Computed values

DFT-PBEsol run on polar orthorhombic (Pca21) Hf0.5Zr0.5O2 with Ba on 3.12% of the cation sites and compensating vacancies on 1.56% of the O sites, (111) film at -1% biaxial strain, one quasi-random Zr16Hf15BaO63 cell, single domain, axis 1 the long one and 3 along the polarization as counted from fluorite (remark: not checked against measurements) finished: piezoelectric constant e33 = -1.68 C/m², piezoelectric constant e31 = -1.33 C/m², piezoelectric constant e32 = -1.79 C/m², piezoelectric constant e15 = -0.20 C/m², piezoelectric constant e24 = 0.66 C/m²